Calculated properties

When the point defect O_i in α-CaF2 is calculated with HSE (remark: a lower state may be missing; the carriers may be the host's own; a charge may not be stable; the host's gap may be too narrow; this method missed its lab check), the transition level above valence band (+2/+1) is 0.64 eV, the transition level below conduction band (+2/+1) is 8.81 eV, the transition level above valence band (+1/0) is 1.67 eV and the transition level below conduction band (+1/0) is 7.77 eV.

When InSb (F-43m) is measured, the defect level above the valence band is 0.0091 eV (for Zn, acceptor) and the defect level above the valence band is 9.1 meV, or 0.0091 eV (for Zn, acceptor, In site, far-infrared absorption). When the point defect Zn_In in zinc-blende InSb (F-43m) is calculated with r2SCAN+rVV10 with HSE06 band edges + a hydrogenic model with r2SCAN's band mass (remark: an unsure finite-size correction; spin-orbit coupling matters here, and is left out; this method missed its lab check), the transition level above valence band (0/-1) is 0.02 eV and the transition level below conduction band (0/-1) is 0.34 eV.

When the point defect Cr_Ga in monoclinic GaInO4Zn (P2/m) (with its cations ordered, net spin 1 μB at charge +2 and 2 μB at charge +1) is calculated with HISS (remark: this method missed its lab check), the transition level above valence band (+2/+1) is 0.49 eV and the transition level below conduction band (+2/+1) is 3.55 eV.

We ran r2SCAN with HSE06 band edges + a polaron self-interaction correction on the point defect Sr_Al in wurtzite AlN (P63mc) (remark: the host's gap may be too narrow; this method missed its lab check) and found that its transition level above valence band (0/-1) is 1.68 eV and its transition level below conduction band (0/-1) is 3.92 eV.

We ran r2SCAN with HSE06 band edges on the point defect Ca_Si in β-CSi and found that its transition level above valence band (+1/0) is 0.94 eV, its transition level below conduction band (+1/0) is 1.28 eV, its transition level above valence band (0/-1) is 1.44 eV and its transition level below conduction band (0/-1) is 0.79 eV.

We ran DD-r2SCAN on the point defect B_i in low quartz (O2Si) (in its lowest form at each charge) (remark: not checked against measurements) and found that its transition level above valence band (+1/-1) is 6.57 eV, its pressure coefficient of the transition level's height above the valence band (+1/-1) is 27 meV/GPa and its pressure coefficient of the transition level's depth below the conduction band (+1/-1) is 102 meV/GPa.

When the point defect S_O in monoclinic HfO4Zr (Pc) (an ordered alloy, in its lowest form at each charge) is calculated with DD-r2SCAN (remark: not checked against measurements), the transition level above valence band (+2/0) is 2.23 eV, the pressure coefficient of the transition level's height above the valence band (+2/0) is -14 meV/GPa and the pressure coefficient of the transition level's depth below the conduction band (+2/0) is 27 meV/GPa.

We ran HISS on Vac_O–Vac_O in wurtzite OZn (P63mc) (net spin 1 μB at charge +3 and 0 μB at charge +2) (remark: one charge is never the lowest (negative U); the pair isn't bound at some charges; this method missed its lab check) and found that its transition level above valence band (+3/+2) is 1.05 eV and its transition level below conduction band (+3/+2) is 2.41 eV.

We ran HSE on O_i defect in amorphous In-Ga-Zn oxide, cation ratio In:Ga:Zn = 2:1:2 (at a site where it rests at charge 0 as a peroxide ion, with O bonded to Zn at 2.00 Å, In at 2.14 Å, and O bonded to Zn at 1.93 Å, In at 2.27 Å) (remark: a learned potential made the glass; not checked against measurements, and a related check on crystals missed; one site in one model) and found that its transition level above valence band (0/-2) is 1.97 eV.

We ran HSEsol on the point defect Mg_Ga in monoclinic Ga2O3 (in its lowest form at each charge) (remark: not checked against measurements) and found that its transition level above valence band (+1/0) is 0.36 eV, its pressure coefficient of the transition level's height above the valence band (+1/0) is -11 meV/GPa and its pressure coefficient of the transition level's depth below the conduction band (+1/0) is 55 meV/GPa.

When As on O's site in tetragonal BaTiO3 (P4mm) (on the 1b site with 2 Ti neighbours at a mean 2.05 Å) is calculated with G0W0@r2SCAN + r2SCAN relaxation energies (remark: the perfect host is probably unstable at 0 K; a charge may not be stable; the host's gap is unsure; not converged with the cell's size; not checked against measurements), the transition level above valence band (0/-1) is 2.23 eV.

When substitutional vanadium on the Ti site in anatase (O2Ti) (in its lowest form at each charge) is calculated with HSE (remark: not checked against measurements), the transition level above valence band (+1/0) is 2.09 eV, the pressure coefficient of the transition level's height above the valence band (+1/0) is 4 meV/GPa and the pressure coefficient of the transition level's depth below the conduction band (+1/0) is -5 meV/GPa.

When interstitial W inside the layer in free-standing monolayer WSe2 (2H) under 2% biaxial compression is calculated with dielectric-dependent range-separated hybrid r2SCAN (remark: the same atoms are lower as another defect; such values missed their lab check), the transition level above valence band (-1/-2) is 2.82 eV, the transition level below conduction band (-1/-2) is -0.16 eV and the transition level relative to the vacuum level (-1/-2) is -2.88 eV.

We ran r²SCAN on the point defect Vac_Al in sapphire (Al2O3) (net spin 3 μB at charge 0 and 2 μB at charge -1) (remark: the spin is unsure; this method missed its lab check) and found that its transition level above valence band (0/-1) is 0.79 eV and its transition level below conduction band (0/-1) is 6.36 eV.

We ran dielectric-dependent range-separated hybrid r2SCAN on Mn_W in free-standing monolayer 2H-WS2 (remark: such values missed their lab check) and found that its transition level above valence band (-1/-2) is 2.94 eV, its transition level below conduction band (-1/-2) is -0.01 eV and its transition level relative to the vacuum level (-1/-2) is -3.49 eV.

When substitutional F on the Se site in a freestanding pentagonal PdSe2 monolayer is calculated with r2SCAN+rVV10 (remark: such values missed their lab check), the transition level above valence band (0/-1) is 1.31 eV, the transition level below conduction band (0/-1) is 0.30 eV and the transition level relative to the vacuum level (0/-1) is -4.30 eV.

As measured, Ge (Fd-3m) has a defect level above the valence band of 0.25 eV (for Co, deep acceptor). When the point defect Co_Ge in diamond-cubic Ge (in its lowest form at each charge) is calculated with HSE, the transition level above valence band (0/-1) is 0.10 eV, the pressure coefficient of the transition level's height above the valence band (0/-1) is 6 meV/GPa and the pressure coefficient of the transition level's depth below the conduction band (0/-1) is 45 meV/GPa.

We ran r2SCAN with HSE06 band edges on interstitial Cr in monoclinic HfO2 (P21/c) (remark: a lower state may be missing; less sure for a partly filled d or f shell; a charge may not be stable; the host's gap may be too narrow) and found that its transition level above valence band (-1/-2) is 5.43 eV and its transition level below conduction band (-1/-2) is 0.25 eV.

When the point defect Mg_i in cubic diamond (C) is calculated with HSE (remark: the carriers may be the host's own; a lower state may be missing; the host's gap may be too narrow; this method missed its lab check), the transition level above valence band (+2/+1) is 2.30 eV, the transition level below conduction band (+2/+1) is 3.00 eV, the transition level above valence band (+1/0) is 3.00 eV and the transition level below conduction band (+1/0) is 2.30 eV.

We ran dielectric-dependent range-separated hybrid r2SCAN on Ni interstitial inside the layer of free-standing monolayer 2H-MoS2 (remark: the same atoms are lower as another defect; such values missed their lab check) and found that its transition level above valence band (+1/0) is 0.66 eV, its transition level below conduction band (+1/0) is 2.09 eV and its transition level relative to the vacuum level (+1/0) is -6.00 eV.

When the point defect Pd_Si in alpha-N4Si3 (on the 6c site with 4 N neighbours at a mean 1.74 Å) is calculated with DD-RSH-CAM (remark: less sure for a partly filled d or f shell), the transition level above valence band (-2/-3) is 5.28 eV, the transition level below conduction band (-2/-3) is 1.97 eV, the transition level above valence band (-3/-4) is 5.57 eV and the transition level below conduction band (-3/-4) is 1.68 eV.

We ran r2SCAN+rVV10 on Janus 2H WSSe monolayer (no substrate) with substitutional W_S (remark: such values missed their lab check) and found that its transition level above valence band (0/-1) is 1.59 eV, its transition level below conduction band (0/-1) is 0.26 eV and its transition level relative to the vacuum level (0/-1) is -4.07 eV.

When Al_i in amorphous AlN (mean over cells' lowest sites) is calculated with r2SCAN+rVV10 on r2SCAN geometries (remark: not checked against measurements; a learned potential made the glass; an electronic state is unsure; a charge between them is left out, as it didn't stay on the guest), the transition level above valence band (+3/+1) is 1.31 eV.

In experiments on Si (Fd-3m), the defect level above the valence band is 0.89 eV (for Ti, donor (0/+), interstitial) and the defect level below the conduction band is 0.27 eV (for Ti, 298 K, donor, interstitial). We ran DD-RSH-CAM on the point defect Ti_i in diamond cubic Si (remark: a lower state may be missing; a less sure level; may be too deep; less sure for a partly filled d or f shell; this method missed its lab check) and found that its transition level above valence band (+1/0) is 0.90 eV and its transition level below conduction band (+1/0) is 0.18 eV.